Calculated properties

1. ordered Hg$_{0.2}$Cd$_{0.8}$S (R3m): r2SCAN meta-GGA volume 25.5 Å³ per atom
2. TlCrO$_{3}$ (Pnma): r2SCAN+U volume 11.1 Å³ per atom
3. Ba$_{2}$PbO$_{3}$ (P$\bar{1}$): r2SCAN meta-GGA volume 22.5 Å³ per atom
4. PdSi$_{7}$O$_{16}$ (C2): r2SCAN0 volume 15.0 Å³ per atom
5. LaIn15Te8Se16 (Cm): HSEsol volume 34.9 Å³ per atom
6. Rb$_{2}$SnSb$_{2}$Se$_{6}$ (P$\bar{3}$): r2SCAN meta-GGA volume 32.9 Å³ per atom
7. Sb$_{10}$Se$_{3}$ (R$\bar{3}$m): r2SCAN+D4 volume 29.6 Å³ per atom
8. BaLaN4 (C2): r2SCAN meta-GGA volume 16.3 Å³ per atom